DFT results

| Formula | Symmetry | Method | Hydrostatic pressure coefficient of the energy gap [meV/GPa] | Calculated ∂Eg/∂(ln V) [eV] | Calculated volume deformation potential of the minimum direct band gap [eV] | K [GPa] |
|---|---|---|---|---|---|---|
| RbSn2Cl5 | I4/mcm, #140 | r2SCAN+rVV10 | -87.7 | 1.46 | 0.94 | 16.6 |
| La4Au2O9 | Pbcn, #60 | r²SCAN | 0.5 | -0.06 | -0.13 | 114 |
| RbK2TlBr4 | P2/m, #10 | r2SCAN+rVV10 | -23.4 | 0.42 | 0.33 | 18.2 |
| YAg5S4 | Immm, #71 | r²SCAN | -1.5 | 0.10 | -2.52 | 67.0 |